Calculated properties

| Formula | Case | Method | Remark | Result |
|---|---|---|---|---|
| the aqueous cleavage of the Si-O bond of SiF2-O in the ring SiF2O(SiH2O)2 (a cluster model of strained SiO2) by water (helped by H3PO4) | 3 further explicit waters, etchant at 1 mol/L, associative path | PBE0-D3(BJ)/SMD//B3LYP-D4 | this method missed its lab check | G(INT2, adduct) − G(separated reactants) at 25 °C 30.1 kJ/mol; ΔG‡ for Si-O cleavage with H transfer via TS3 measured from the separated reactants at 25 °C 30.0 kJ/mol |
| the aqueous cleavage of the Si-N bond of Si(NHSiH3)2(OH)-NHSiH3 (a cluster model of silicon nitride) by HF2⁻ | 3 further explicit waters, etchant at 1 mol/L, associative path | ωB97M-V/SMD//B3LYP-D4 | this method missed its lab check | G(INT2, adduct) − G(separated reactants) at 25 °C -2.5 kJ/mol; G_rel of the 3rd intermediate (adduct, T = 25 °C, zero at isolated reactants) -5.1 kJ/mol |
| Si–N bond-breaking reaction between H₃PO₄ and Si(NH₂)(OH)₂-NH₂ (silicon nitride in the cluster approximation) under aqueous conditions | associative pathway, 3 additional explicit waters, etchant concentration 1 mol/L | ωB97M-V/SMD//B3LYP-D4 | this method missed its lab check | G(INT2, adduct) − G(separated reactants) at 25 °C -17.0 kJ/mol; G_rel of the 3rd intermediate (adduct, T = 25 °C, zero at isolated reactants) -65.6 kJ/mol |